Relaxed structures from a DFT study of an NbOI2-type monolayer of NbOI2; at +1% biaxial strain

They can include metastable forms, forms that only their symmetry keeps from distorting, and reference structures, such as a clean host or a free molecule. Many lattices were held, and may come from another functional.

A free-standing sheet (4 I, 2 Nb and 2 O atoms), relaxed in r2SCAN+rVV10:
8
Lattice="3.9328 0 0 0 7.5863 0 0 0 19" pbc="T T F"
I 0.05 0 7.212
I 0.05 3.793 7.63
Nb 0.05 1.574 9.5
O 2.016 1.6 9.5
Nb 0.05 6.012 9.5
O 2.016 5.987 9.5
I 0.05 3.793 11.37
I 0.05 0 11.788

A free-standing sheet (4 I, 2 Nb and 2 O atoms), relaxed in r2SCAN+rVV10:
8
Lattice="3.9328 0 0 0 7.5863 0 0 0 19" pbc="T T F"
I 0.013 0 7.247
I 3.923 3.793 7.667
Nb 0.172 1.575 9.533
O 1.991 1.601 9.533
Nb 0.172 6.011 9.533
O 1.991 5.985 9.533
I 3.923 3.793 11.398
I 0.013 0 11.818

A free-standing sheet (4 I, 2 Nb and 2 O atoms), relaxed in r2SCAN+rVV10:
8
Lattice="3.9328 0 0 0 7.5863 0 0 0 19" pbc="T T F"
I 0.05 0 7.21
I 0.05 3.793 7.638
O 2.022 1.586 9.5
Nb 3.845 1.572 9.5
Nb 0.188 6.015 9.5
O 2.011 6 9.5
I 0.05 3.793 11.362
I 0.05 0 11.79

A free-standing sheet (4 I, 2 Nb and 2 O atoms), relaxed in r2SCAN+rVV10 while held at one point of the path of reversal:
8
Lattice="3.9328 0 0 0 7.5863 0 0 0 19" pbc="T T F"
I 0.05 0 7.243
I 0.05 3.793 7.67
O 2.022 1.587 9.533
Nb 3.845 1.572 9.533
Nb 0.188 6.014 9.533
O 2.011 6 9.533
I 0.05 3.793 11.395
I 0.05 0 11.822

A free-standing sheet (4 I, 2 Nb and 2 O atoms), relaxed in r2SCAN:
8
Lattice="3.9547 0 0 0 7.6255 0 0 0 19" pbc="T T F"
I 0.05 0 7.215
I 0.05 3.813 7.632
Nb 0.05 1.583 9.5
O 2.028 1.607 9.5
Nb 0.05 6.042 9.5
O 2.028 6.018 9.5
I 0.05 3.813 11.368
I 0.05 0 11.785

A free-standing sheet (4 I, 2 Nb and 2 O atoms), relaxed in r2SCAN:
8
Lattice="3.9547 0 0 0 7.6255 0 0 0 19" pbc="T T F"
I 0.01 0 7.251
I 3.942 3.813 7.67
Nb 0.187 1.584 9.533
O 1.995 1.61 9.533
Nb 0.187 6.042 9.533
O 1.995 6.016 9.533
I 3.942 3.813 11.396
I 0.01 0 11.815

A free-standing sheet (4 I, 2 Nb and 2 O atoms), relaxed in r2SCAN:
8
Lattice="3.9547 0 0 0 7.6255 0 0 0 19" pbc="T T F"
I 0.05 0 7.213
I 0.05 3.813 7.641
O 2.04 1.592 9.5
Nb 3.852 1.58 9.5
Nb 0.203 6.045 9.5
O 2.015 6.033 9.5
I 0.05 3.813 11.359
I 0.05 0 11.787

A free-standing sheet (4 I, 2 Nb and 2 O atoms), relaxed in r2SCAN while held at one point of the path of reversal:
8
Lattice="3.9547 0 0 0 7.6255 0 0 0 19" pbc="T T F"
I 0.05 0 7.246
I 0.05 3.813 7.673
O 2.04 1.592 9.533
Nb 3.852 1.58 9.533
Nb 0.203 6.045 9.533
O 2.015 6.033 9.533
I 0.05 3.813 11.392
I 0.05 0 11.82

A free-standing sheet (4 I, 2 Nb and 2 O atoms), relaxed in PBEsol:
8
Lattice="3.8984 0 0 0 7.5411 0 0 0 19" pbc="T T F"
I 0.05 0 7.233
I 0.05 3.771 7.652
Nb 0.05 1.571 9.5
O 1.999 1.6 9.5
O 1.999 5.941 9.5
Nb 0.05 5.97 9.5
I 0.05 3.771 11.348
I 0.05 0 11.767

A free-standing sheet (4 I, 2 Nb and 2 O atoms), relaxed in PBEsol:
8
Lattice="3.8984 0 0 0 7.5411 0 0 0 19" pbc="T T F"
I 0.021 0 7.268
I 0.003 3.77 7.688
Nb 0.139 1.571 9.533
O 1.984 1.602 9.533
O 1.984 5.939 9.533
Nb 0.139 5.97 9.533
I 0.003 3.771 11.378
I 0.021 0 11.797

A free-standing sheet (4 I, 2 Nb and 2 O atoms), relaxed in PBEsol:
8
Lattice="3.8984 0 0 0 7.5411 0 0 0 19" pbc="T T F"
I 0.05 0 7.233
I 0.05 3.771 7.657
O 1.995 1.592 9.5
Nb 3.845 1.569 9.5
O 2.003 5.949 9.5
Nb 0.152 5.972 9.5
I 0.05 3.771 11.343
I 0.05 0 11.767

A free-standing sheet (4 I, 2 Nb and 2 O atoms), relaxed in PBEsol while held at one point of the path of reversal:
8
Lattice="3.8984 0 0 0 7.5411 0 0 0 19" pbc="T T F"
I 0.05 0 7.266
I 0.05 3.771 7.69
O 1.995 1.592 9.533
Nb 3.845 1.569 9.533
O 2.003 5.949 9.533
Nb 0.152 5.972 9.533
I 0.049 3.77 11.376
I 0.05 0 11.8

A free-standing sheet (4 I, 2 Nb and 2 O atoms), relaxed in LDA:
8
Lattice="3.8721 0 0 0 7.4762 0 0 0 19" pbc="T T F"
I 0.049 0 7.244
I 0.049 3.738 7.661
Nb 0.049 1.558 9.5
O 1.985 1.588 9.5
Nb 0.049 5.918 9.5
O 1.985 5.888 9.5
I 0.049 3.738 11.339
I 0.049 0 11.756

A free-standing sheet (4 I, 2 Nb and 2 O atoms), relaxed in LDA:
8
Lattice="3.8721 0 0 0 7.4762 0 0 0 19" pbc="T T F"
I 0.032 0 7.277
I 0.021 3.738 7.695
Nb 0.101 1.558 9.533
O 1.979 1.588 9.533
Nb 0.101 5.919 9.533
O 1.979 5.888 9.532
I 0.021 3.738 11.371
I 0.032 0 11.788

A free-standing sheet (4 I, 2 Nb and 2 O atoms), relaxed in LDA:
8
Lattice="3.8721 0 0 0 7.4762 0 0 0 19" pbc="T T F"
I 0.049 0 7.244
I 0.049 3.738 7.663
O 1.979 1.585 9.5
Nb 3.862 1.557 9.5
Nb 0.109 5.919 9.5
O 1.991 5.891 9.5
I 0.049 3.738 11.337
I 0.049 0 11.756

A free-standing sheet (4 I, 2 Nb and 2 O atoms), relaxed in LDA while held at one point of the path of reversal:
8
Lattice="3.8721 0 0 0 7.4762 0 0 0 19" pbc="T T F"
I 0.049 0 7.277
I 0.05 3.738 7.694
Nb 0.056 1.558 9.533
O 1.986 1.588 9.533
Nb 0.042 5.919 9.533
O 1.984 5.888 9.533
I 0.05 3.738 11.372
I 0.049 0 11.789
